Calculated properties

Sc-site Si at the [001] symmetric tilt Σ5 (210) boundary in the L1₂ intermetallic Al3Sc, one solute atom per 1.12 nm²; RPBE (remark: not checked against measurements; the solute relaxes over 1 Å off that site); segregation energy from a substitutional site in bulk Al3Sc (negative if bound) (most stable site): -1.05 eV
AlN(10-10) slab with 2.2 HCl per nm² adsorbed on its originally bare surface, 0.93 nm² cell; RPBE//r²SCAN+rVV10; shift of the vacuum level from the unmodified surface (against the potential deep in the slab): 0.98 eV